Calculated properties

With r²SCAN + SOC, we obtain for Pb2O3 (space group P21/c) (remark: The undoped crystal's own electrons and holes change the coefficient by 10 μV/K or more up to 10¹⁸ per cm³ at 900 K, and the second set's often at heavier doping and lower temperature too. Those values hang on the gap, and on giving electrons and holes the same relaxation time. r2SCAN usually makes a gap too narrow. HSE06 gives these bands a gap of 1.97 eV) an undoped Seebeck coefficient along the best-conducting direction at 900 K of -559 μV K⁻¹, a Seebeck coefficient α without doping (second most conductive axis, T = 900 K) of -459 μV K⁻¹ and an intrinsic thermopower along the third most conductive direction at 900 K of 190 μV K⁻¹. With r²SCAN + SOC, we obtain for CaZnAsF (space group P4/nmm) an intrinsic thermopower at 900 K of -174 μV K⁻¹. Calculations on Ba8Bi4O17 (space group P1) with r²SCAN + SOC (remark: The undoped crystal's own electrons and holes change the coefficient by 10 μV/K or more up to 10¹⁸ per cm³ at 900 K, and the second set's often at heavier doping and lower temperature too. Those values hang on the gap, and on giving electrons and holes the same relaxation time. r2SCAN usually makes a gap too narrow. HSE06 gives these bands a gap of 1.60 eV) yield an undoped Seebeck coefficient along the best-conducting direction at 600 K of -202 μV K⁻¹, an undoped Seebeck coefficient along the best-conducting direction at 900 K of -150 μV K⁻¹, a Seebeck coefficient α without doping (second most conductive axis, T = 600 K) of -106 μV K⁻¹, a Seebeck coefficient α without doping (second most conductive axis, T = 900 K) of -95 μV K⁻¹, an intrinsic thermopower along the third most conductive direction at 600 K of 624 μV K⁻¹ and an intrinsic thermopower along the third most conductive direction at 900 K of 117 μV K⁻¹. With HSE06 + SOC, we obtain for TiSe3 (space group P21/m) an intrinsic thermopower at 300 K of -201 μV K⁻¹, an intrinsic thermopower at 600 K of -192 μV K⁻¹ and an intrinsic thermopower at 900 K of -180 μV K⁻¹. Calculations on CaYCuTe2Se (space group Cmcm) with HSE06 + SOC yield an intrinsic thermopower at 600 K of 22 μV K⁻¹ and an intrinsic thermopower at 900 K of -27 μV K⁻¹. Calculations on InGaSb2 (space group I-42d) with HSE06 + SOC yield an intrinsic S_aa(300 K) of -523 μV K⁻¹, an intrinsic S_aa(600 K) of -257 μV K⁻¹, an intrinsic S_aa(900 K) of -199 μV K⁻¹, an undoped thermopower at 300 K with ∇T along c of -519 μV K⁻¹, an undoped thermopower at 600 K with ∇T along c of -254 μV K⁻¹ and an undoped thermopower at 900 K with ∇T along c of -184 μV K⁻¹. Calculations on Cu4Mo5O17 (space group P-1) with r²SCAN + SOC (remark: The undoped crystal's own electrons and holes change the coefficient by 10 μV/K or more up to 10¹⁸ per cm³ at 600 K and up to 10²⁰ at 900 K, and the second set's often at heavier doping and lower temperature too. Those values, of which some even have their sign reversed, hang on the gap, and on giving electrons and holes the same relaxation time. r2SCAN usually makes a gap too narrow. HSE06 gives these bands a gap of 1.66 eV; The holes are so heavy that they may hop rather than move in bands, which the calculation assumes) yield an undoped Seebeck coefficient along the best-conducting direction at 600 K of -194 μV K⁻¹, an undoped Seebeck coefficient along the best-conducting direction at 900 K of -155 μV K⁻¹, a Seebeck coefficient α without doping (second most conductive axis, T = 600 K) of -638 μV K⁻¹, a Seebeck coefficient α without doping (second most conductive axis, T = 900 K) of -453 μV K⁻¹, an intrinsic thermopower along the third most conductive direction at 600 K of 262 μV K⁻¹ and an intrinsic thermopower along the third most conductive direction at 900 K of 118 μV K⁻¹. Calculations on Ag2HgGeSeS3 (space group Cm) with HSE06 + SOC yield an undoped Seebeck coefficient along the best-conducting direction at 600 K of -412 μV K⁻¹, an undoped Seebeck coefficient along the best-conducting direction at 900 K of -282 μV K⁻¹, a Seebeck coefficient α without doping (second most conductive axis, T = 600 K) of -802 μV K⁻¹, a Seebeck coefficient α without doping (second most conductive axis, T = 900 K) of -522 μV K⁻¹, an intrinsic thermopower along the third most conductive direction at 600 K of -694 μV K⁻¹ and an intrinsic thermopower along the third most conductive direction at 900 K of -460 μV K⁻¹. Calculations on hexagonal Sb2Te (space group P-3m1) with r²SCAN + SOC (remark: The undoped crystal's own electrons and holes change the coefficient by 10 μV/K or more up to 10¹⁹ per cm³ at 300 K, up to 10²⁰ at 600 K and up to 10²⁰ at 900 K, and the second set's often at heavier doping and lower temperature too. Those values, of which some even have their sign reversed, hang on the gap, and on giving electrons and holes the same relaxation time. r2SCAN usually makes a gap too narrow) yield an intrinsic S_aa(300 K) of 62 μV K⁻¹, an intrinsic S_aa(600 K) of 25 μV K⁻¹, an intrinsic S_aa(900 K) of -1 μV K⁻¹, an undoped thermopower at 300 K with ∇T along c of -31 μV K⁻¹, an undoped thermopower at 600 K with ∇T along c of -27 μV K⁻¹ and an undoped thermopower at 900 K with ∇T along c of -30 μV K⁻¹. Calculations on ordered GeTe0.875Se0.125 (space group R3m) with r²SCAN + SOC (remark: The undoped crystal's own electrons and holes change the coefficient by 10 μV/K or more up to 10¹⁸ per cm³ at 600 K and up to 10¹⁹ at 900 K, and the second set's often at heavier doping and lower temperature too. Those values hang on the gap, and on giving electrons and holes the same relaxation time. r2SCAN usually makes a gap too narrow. HSE06 gives these bands a gap of 0.52 eV) yield an intrinsic thermopower at 300 K of 70 μV K⁻¹, an intrinsic thermopower at 600 K of 119 μV K⁻¹ and an intrinsic thermopower at 900 K of 100 μV K⁻¹. With r²SCAN + SOC, we obtain for Si3As4 (space group P-43m) (remark: The undoped crystal's own electrons and holes change the coefficient by 10 μV/K or more up to 10¹⁸ per cm³ at 600 K and up to 10¹⁹ at 900 K, and the second set's often at heavier doping and lower temperature too. Those values hang on the gap, and on giving electrons and holes the same relaxation time. r2SCAN usually makes a gap too narrow. HSE06 gives these bands a gap of 0.92 eV) an intrinsic thermopower at 600 K of -6 μV K⁻¹ and an intrinsic thermopower at 900 K of 1 μV K⁻¹. Calculations on Zn2SnGeP4 (space group I-4) with HSE06 + SOC yield an intrinsic S_aa(900 K) of -93 μV K⁻¹ and an undoped thermopower at 900 K with ∇T along c of -37 μV K⁻¹.